RPBE predicts that the (110) surface of AlN (F-43m) (6.2 Å film) has a surface energy of 2.02 J/m².

PET-OMAD-S (machine-learned potential) predicts that Ge1 Pd1 Ti1 (10-10) (P-62m) (18.9 Å thick film) has a surface energy of 1.72 J/m².